DFT results

Within CCSD(T)//PBE0-D3(BJ), the gas-phase reaction InH2(SH) → InH + H2S (remark: not checked against measurements) is found to have a ΔH^‡(298 K), single step of 191.4 kJ/mol. gaseous SiBrI2⁻ (singlet, anion of: bromodiiodosilyl radical) was studied in ωB97X-D3(BJ), where its distance between Si and Br equals 2.345 Å, its Si–I distance (center to ligand) equals 2.571 Å, its θ_Br-Si-I equals 98 ° and its θ_I-Si-I equals 98 °. Within scalar-relativistic LDA, an isolated B⁰–W⁰ atom pair (lowest-energy state found, with respect to the isolated atoms) (remark: not checked against measurements; lacks spin-orbit coupling, which matters here) is found to have a potential energy of interaction with the atoms 0.7 Å apart of 184.5 eV, a potential energy of interaction with the atoms 0.8 Å apart of 107.5 eV, a potential energy of interaction with the atoms 0.9 Å apart of 62.76 eV, a potential energy of interaction with the atoms 1 Å apart of 36.64 eV, a potential energy of interaction with the atoms 1.1 Å apart of 20.84 eV and a potential energy of interaction with the atoms 1.2 Å apart of 11.23 eV. Within r2SCAN, a P–P defect pair (P_Si–P_Si) in β-N₄Si₃ (charge -2, C1 symmetry, local vibrational mode: the highest of 4 found about its light atoms, mainly a stretch of N-P) (remark: further local modes may be missing) is found to have a harmonic wavenumber shift Δν for ¹⁵N-for-¹⁴N substitution at one nitrogen atom 1.53 Å from the defect's phosphorus of -32.4 1/cm. Within transition-state theory on ωB97M-V//PBE0-D3(BJ), the gas-phase reaction HfCl3(StBu) → HfCl3(SH) + Me2C=CH2 (remark: not checked against measurements) is found to have a log10 of the high-pressure-limit unimolecular rate constant k∞ in s⁻¹ at 200 °C of -4.1, a log10 of the high-pressure-limit unimolecular rate constant k∞ in s⁻¹ at 300 °C of -0.9 and a log10 of the high-pressure-limit unimolecular rate constant k∞ in s⁻¹ at 400 °C of 1.4. the CHCHCHCHC_ads → CHCHCHCH_ads + C_ads step on Si-terminated TiSi₂(111) with the C54 structure was studied in harmonic transition-state theory on optB88-vdW//rev-vdW-DF2 (remark: the same calculation in rev-vdW-DF2 missed its lab check on barriers; the surface itself rearranges), where its log10 of the forward rate coefficient in s⁻¹ at 200 °C equals 1.7, its log10 of the forward rate coefficient in s⁻¹ at 300 °C equals 3.6, its log10 of the forward rate coefficient in s⁻¹ at 400 °C equals 4.9 and its log10 k_b (s⁻¹ per site, unit coverages) at 300 °C equals 5.9. Within optB88-vdW//rev-vdW-DF2, Si3H8 adsorbed on Si-terminated TaSi2(10-12) precovered with 9.2 Cl per nm² (1.53 nm² cell) (remark: may include a further rebuilding of the surface; the layer is metastable; a rough estimate, and no saddle; the path's top lies elsewhere) is found to have an E_barrier for adlayer penetration, from the gas phase of 1.64 eV. Within optB88-vdW//rev-vdW-DF2, Ta(CH₃O)₂(NH)* + CH₃O* formation from Ta(CH₃O)₃(NH)* on the (101̄1) plane of ε-TaN with a terminating N layer (remark: the same calculation in rev-vdW-DF2 missed its lab check) is found to have an activation energy (E_a) relative to the adsorbed reactant state of 0.55 eV. Within r2SCAN+rVV10, a freestanding rutile-type SnO₂ (P42/mnm) nanosheet with (101) faces and a thickness of 6 cation layers (NH₃ coverage of 1 per 27 Å² on each side) (remark: not checked against measurements) is found to have a mean cation q_Bader (cation layer 1 from the surface, two-face average) of 2.49 e, a mean cation q_Bader (cation layer 2 from the surface, two-face average) of 2.60 e and a mean cation q_Bader (cation layer 3 from the surface, two-face average) of 2.60 e. The reaction Sn* + 4 F* + SiI4(g) → Sn vacancy + SnF3I(g) + SiFI3(g) at a top Sn atom (originally bonded to 6 F) on SnF4(001) (1.65 nm² cell) was studied in ωB97M-V//r2SCAN+rVV10 (remark: r2SCAN+rVV10 missed its lab check on which materials etch), where its overall reaction energy per removed atom equals 2.96 eV. Mo3Pd2N [P4132] (r2SCAN structure) was studied in r2SCAN, where its Sharvin conductance per unit area through the (001) plane equals 0.149 ×10¹⁵ S/m², its Sharvin conductance per unit area through the (110) plane equals 0.138 ×10¹⁵ S/m² and its Sharvin conductance per unit area through the (111) plane equals 0.142 ×10¹⁵ S/m². An H atom (neighbours Zn at 1.61 Å (which has 3 O), Ga at 1.75 Å (4 O); nearest O at 2.40 and 2.52 Å; H at 2.07 Å) at an O vacancy holding two H (charge 0; as two H on metals; the missing O was bonded to 2 In, 1 Ga and 1 Zn; nearest metals Ga at 2.2 Å, Zn at 2.2 Å, In at 2.2 Å, In at 2.3 Å and In at 3.6 Å) in In-Ga-Zn oxide (amorphous, 10:1:1 metal atomic ratio) was studied in r2SCAN (remark: such values missed their lab check, which had only other elements; a learned potential made the glass), where its electric quadrupole coupling constant C_Q of the ²H nucleus equals 0.068 MHz and its EFG tensor asymmetry equals 0.46. A Ga atom (bonded to 2 C, and to 2 Ru and Al of the surface) of intact adsorbed GaEt3 on bare RuAl(110) (coverage 1.00 per nm²) was studied in RPBE ΔSCF on r2SCAN+rVV10 geometries (remark: its lab check passed, but had no case like this; partly dissociated, with a bond stretched by over 18%; its calibration, in a metal, may not carry over; at best metastable, as a reacted form is lower), where its Ga 2p3/2 binding energy (referenced to the Fermi level, calibrated to one measured line) equals 1116.13 eV. Within rev-vdW-DF2//r2SCAN+rVV10, the reaction O-H* + Mo(NtBu)2(NMe2)2 → O-Mo(NtBu)(NHtBu)(NMe2)2* (addition across a double bond) on α-cristobalite SiO2(101) with 4.9 single silanols per nm² (1.63 nm² cell) (remark: not checked against measurements) is found to have a ΔE‡ (from the adsorbed state) of 0.36 eV, an E_TS relative to separated reactants of -0.69 eV, a reverse reaction barrier of 0.51 eV and an effective energy barrier (largest climb from any state to any later state on the path) of 0.36 eV. the reaction Rh(CH3)(CO)2* + H* → Rh(CO)2* + CH4* on Rh(211) was studied in harmonic transition-state theory on RPBE//rev-vdW-DF2, where its log10(k_f/s⁻¹) at 200 °C, per site at unit coverages equals 6.9, its log10(k_f/s⁻¹) at 300 °C, per site at unit coverages equals 8.0, its log10(k_f/s⁻¹) at 400 °C, per site at unit coverages equals 8.8 and its log10 k_b (s⁻¹ per site, unit coverages) at 300 °C equals 4.8. Within optB88-vdW//rev-vdW-DF2, Me-amd* + SiH₂* formation from SiH₂N(C(CH₃)(NCH₃))(CH₃)* on (111)-oriented, Si-terminated NiSi₂ (Me-amd: N,N'-dimethylacetamidinate) (remark: not checked against measurements) is found to have a Δ_rE for separately adsorbed species of 0.12 eV. The reaction GeCl4(g) → GeCl3* + Cl* (dissociative adsorption) at two neighbouring top atoms (bare Si and bare Si) on otherwise H-terminated Si(111) (slab model with a 1.15 nm² lateral cell) was studied in rev-vdW-DF2//r2SCAN+rVV10 (remark: not checked against measurements), where its adsorption energy before reaction (negative if bound) equals -0.43 eV and its product energy referenced to the separated reactants equals -3.33 eV. cubic GaLi₂Pd [F4̄3m] was studied in PBEsol (remark: not checked against measurements), where its electron-phonon coupling constant λ equals 0.404, its transport EPC constant λ_tr equals 0.420 and its logarithmic mean phonon energy, ω_log equals 14.5 meV. Within RPBE//rev-vdW-DF2, the reaction SiBrCl3* → SiBrCl2* + Cl* on Si-terminated Mo5Si3(110) (remark: not checked against measurements) is found to have a Δ_rE for separately adsorbed species of -0.92 eV. Within PBE0-D3(BJ)//ωB97X-D3(BJ), dissociative electron capture by gaseous FeF₂ to give FeF + F⁻ (remark: not checked against measurements; a ground state's spin is unsure) is found to have a 0 K thermochemical limit for the reaction of 2.36 eV. The initial uptake of SiCl4 with no inhibitor on Si(110), with one H on each top Si atom versus amorphous SiO2 with 4.1 OH per nm² (under 10 Pa of precursor) was studied in transition-state theory on ωB97M-V//r2SCAN+rVV10 (no better than guessing on published processes) (remark: r2SCAN+rVV10 missed its lab check on sticking probabilities; first steps on ideal surfaces, not a film's selectivity; one patch of a glass that a learned potential made; the limits are for a further step that takes 1 s or no time; the reference surface relaxed to a lower form; the slab has a lower form; this approach missed its lab check on selectivity), where its lower limit of log10 of the uptake rate on H-terminated Si(110) over that on SiO2 (400 °C) equals -15.6, its lower limit of log10 of the uptake rate on H-terminated Si(110) over that on SiO2 (500 °C) equals -13.5, its lower limit of log10 of the uptake rate on H-terminated Si(110) over that on SiO2 (600 °C) equals -11.9, its upper limit of log10 of the uptake rate on H-terminated Si(110) over that on SiO2 (400 °C) equals -8.5, its upper limit of log10 of the uptake rate on H-terminated Si(110) over that on SiO2 (500 °C) equals -7.3 and its upper limit of log10 of the uptake rate on H-terminated Si(110) over that on SiO2 (600 °C) equals -6.4. Within rev-vdW-DF2, a substitutional Ni impurity at a lattice site 0.7 Å beneath the (101̄0) surface of Ru (remark: this method missed its lab check on pure metals) is found to have a ΔE_subst with ferromagnetic Ni(s) as source and Ru(s) as sink of 0.03 eV and a segregation energy E_seg with respect to the same type of site at a depth of 4.6 Å (negative if this site is favoured) of -0.29 eV. Within HSE06, wurtzite Al0.75Sc0.25N with Ca on 2.08% of the cation sites and Zr on 2.08% of the cation sites (stress-free, one quasi-random Al34Sc12ZrCaN48 cell) is found to have a basal-plane static dielectric constant at fixed strain of 9.16 and an ε_33^S (static) of 12.30. a free-standing (-101) film of 8 cation layers cut from monoclinic (P21/c) Hf0.5Zr0.5O2 (Hf and Zr in alternate planes, with 3 NH3 taken up on each face per 35 Å² cell) was studied in one-shot HSE06 on r2SCAN+rVV10 orbitals and geometries (remark: not checked against measurements; some molecules are loosely bound and turn easily; sensitive to the arrangement of H; the k-mesh can miss a band edge), where its electron affinity from the bulk CBM, averaged over both surfaces equals 0.15 eV. the gas-phase dissociative electron attachment e⁻ + SnF2(OH)2 → SnF(OH)2 + F⁻ was studied in PBE0-D3(BJ)//ωB97X-D3(BJ) (remark: not checked against measurements), where its 0 K thermochemical limit for the reaction equals 1.32 eV. the gas-phase reaction SiCl3(CH2CH2CH3) + HOSiH2OSiH2OH → SiCl2(CH2CH2CH3)(OSiH2OSiH2OH) + HCl (path: proton relay through the neighboring OH; second reactant: a molecular model of a pair of neighbouring silanols; surface modeled: silica) was studied in transition-state theory with Eckart tunneling on PW6B95-D3(BJ)//ωB97X-D3(BJ) (remark: not checked against measurements; the direct proton transfer may be lower; part of the path wasn't followed, so the barrier may be higher), where its log10 rate constant (cm3 molecule-1 s-1, 100 °C, high-P limit) equals -26.4, its log10 rate constant (cm3 molecule-1 s-1, 200 °C, high-P limit) equals -24.5, its log10 rate constant (cm3 molecule-1 s-1, 300 °C, high-P limit) equals -23.2 and its log10 rate constant (cm3 molecule-1 s-1, 400 °C, high-P limit) equals -22.3. An O atom (bonded to 1 In and 2 Ga; 3.54 Å from the defect) at interstitial H (charge -1; as a hydroxyl; nearest metals Ga at 2.4 Å, In at 2.4 Å, Zn at 2.5 Å, Zn at 2.7 Å and In at 3.1 Å) in In-Ga-Zn oxide (amorphous, 2:2:1 metal atomic ratio) was studied in LAK on r2SCAN geometries (remark: such values missed their lab check; a learned potential made the glass; metals trap two of the electrons, and in HSE06 such forms are almost never as stable as charge +1; includes a lasting rearrangement of the glass), where its ¹⁷O NMR quadrupolar coupling parameter C_Q equals 5.21 MHz. an isolated Fe⁰–Pt⁰ atom pair (different orbitals for different spins, lowest state found) was studied in scalar-relativistic r2SCAN (remark: spin-contaminated, so the true ground state's may differ), where its net number of unpaired electrons at 0.6 Å equals 2. Within PBEsol on rescaled r2SCAN geometries, a free-standing 0.59 nm thick (001) film of TaAs [I41md] (4 atomic layers, unlike faces with the top one Ta-terminated) (remark: not checked against measurements) is found to have an energy ΔE above the bulk crystalline phase (T = 0 K) of 0.889 eV per atom and an excess energy per unit nominal surface area at 0 K of 2.43 J m-2. Within ωB97X-D3(BJ), the gas-phase transition state en route from MoO₂Cl₂ and BCl₃ to the addition product MoO(BCl₂O)Cl₃ (singlet PES) is found to have an absolute value of the imaginary frequency of 53 1/cm and an overall charge on the first reactant's atoms by Hirshfeld (stockholder) partitioning of 0.21 e. Within harmonic transition-state theory on rev-vdW-DF2, the reaction CoCp(CO)* → Co(Cp)* + CO* on Co/Si-terminated CoSi(100) (remark: this method missed its lab check on barriers) is found to have a log10 of the forward rate coefficient in s⁻¹ at 200 °C of 10.7, a log10 of the forward rate coefficient in s⁻¹ at 300 °C of 11.0, a log10 of the forward rate coefficient in s⁻¹ at 400 °C of 11.3 and a log10 k_b (s⁻¹ per site, unit coverages) at 300 °C of 4.9. An In atom (bonded to 6 O; 3.54 Å from the defect) at an O vacancy (charge 0; the missing O was bonded to 1 In and 2 Ga; nearest metals Ga at 2.0 Å, In at 2.0 Å, Ga at 2.7 Å, Ga at 3.2 Å and In at 3.5 Å) in a-In-Ga-O (cation ratio In:Ga = 3:1) was studied in r2SCAN (remark: not checked against measurements; a learned potential made the glass; with the core hole its sign may differ), where its initial-state In 1s binding energy relative to the average for indium in the defect-free film equals 0.44 eV and its initial-state In 1s core-level binding energy shift relative to the same atom in the defect-free structure equals -0.12 eV.